DFT results

Na2HOCl (space group P21/m) was studied in r2SCAN+D3(BJ)-ATM, where its heat of formation equals -1.74 eV atom⁻¹. Within OFR2, cubic Ba2AsTaO6 (space group Fm-3m) is found to have a heat of formation of -2.58 eV atom⁻¹. rhombohedral ordered IrSbTe0.25Se0.75 (space group R3) was studied in vdW-DF (remark: doubtful: it includes the strain energy of another functional's geometry), where its heat of formation equals -0.15 eV atom⁻¹. Within HSE06 hybrid DFT, orthorhombic Ga5PBi3Sb (space group Imm2) is found to have a heat of formation of -0.11 eV atom⁻¹. Pb2CdSnTe4 (space group P4mm) was studied in TPSS (remark: doubtful: it includes the strain energy of another functional's geometry), where its heat of formation equals -0.33 eV atom⁻¹. Within WC, monoclinic Sn2TaSe4Te2 (space group C2/m) (remark: doubtful: it includes the strain energy of another functional's geometry) is found to have a heat of formation of -0.36 eV atom⁻¹. NiO2F (space group C2221) was studied in HSE06 hybrid DFT, where its heat of formation equals -0.64 eV atom⁻¹. Within DFT (PBEsol), tetragonal ordered In0.5Ga0.25Al0.25S (space group I-4) is found to have a heat of formation of -0.61 eV atom⁻¹. tetragonal Rb2PI5 (space group I4mm) was studied in r2SCAN meta-GGA, where its heat of formation equals -1.03 eV atom⁻¹. tetragonal aluminium thiophosphate (space group I-4) was studied in PBEsol+D3 (remark: doubtful: it includes the strain energy of another functional's geometry), where its heat of formation equals -0.66 eV atom⁻¹. Within r2SCAN meta-GGA, rhombohedral InGaNAs (space group R3m) is found to have a heat of formation of -0.05 eV atom⁻¹. K2ScRuO6 (space group Fm-3m) was studied in DFT-LDA, where its heat of formation equals -2.15 eV atom⁻¹. rhombohedral BAl4Sb3As2 (space group R3m) was studied in r2SCAN meta-GGA, where its heat of formation equals -0.07 eV atom⁻¹. ZrAgGa2 (space group P4/mmm) was studied in DFT (PBEsol), where its heat of formation equals -0.45 eV atom⁻¹. Within HSE06 hybrid DFT, tetragonal zirconium tantalum silicide (Zr5TaSi4) (space group P4/m) is found to have a heat of formation of -0.95 eV atom⁻¹. Within DFT (PBEsol), monoclinic CsRbLi2TiSe4 (space group P2) is found to have a heat of formation of -1.28 eV atom⁻¹.